* low-cristobalite SiO2(101) (single-silanol coverage: 4.9 nm⁻²), band of the antisymmetric N-C stretch of CH2 bonded to C and N (mixed with the rock of CH3 bonded to C; 3 modes per cell) at the reacting site after the step O-H* + Hf(NEt2)4 → O-Hf(NEt2)3* + HNEt2, 1.6 nm² per periodic cell: rev-vdW-DF2 (remark: not checked against measurements; the product may have lower forms) IR intensity per cell with the field normal to the surface 36 km/mol